Si(111), with one CH3 on each top Si atom, surface Si atom (bonded to 3 Si, and to O of the adsorbate; 2.7 Å below the adsorbate-free surface's top heavy atom) beside reacted H2O2 (split into H2O (with no bond to the surface) and O (on Si)), coverage 0.87 per nm²
functional: HSE06 ΔSCF on r2SCAN+rVV10 geometries
remark: other products may be lower
Si 2p3/2 core ionization energy (relative to the vacuum level of the surface with no adsorbate, calibrated using one experimental peak): 103.68 eV
ΔEB(Si 2p3/2) relative to the substrate line: 0.53 eV